film of amorphous Ti2Y2O7 on monolayer MoS2
functional: r²SCAN with hybrid band edges
remark: a learned potential made the glass; this method failed its lab check
conduction-band offset ΔEc (Ti2Y2O7 minus MoS2): 2.047 eV
valence-band offset ΔEv (barrier for holes from MoS2 into Ti2Y2O7): 1.086 eV

Rb2HgO2(001)/ScNiBi(100) interface
functional: r²SCAN+rVV10
work of separation per unit area: 0.51 J/m^2
minimum distance across the interface d_min: 1.84 Å
interface dipole potential step ΔV: -2.25 eV

Pm-3m TiTc(100) on P42/mnm GeO2(100)
functional: r²SCAN+rVV10 with HSE06 band edges
remark: this method failed a lab check: a barrier's change between two metals on one substrate
ΦBn: -0.01 eV
ΦBp: 3.76 eV

R-3m CaCN2(11-20) on P21/c Ba2Bi2O5(100)
functional: r²SCAN+rVV10
work of separation per unit area: 0.64 J/m^2
minimum distance across the interface d_min: 2.18 Å
interface dipole potential step ΔV: -0.17 eV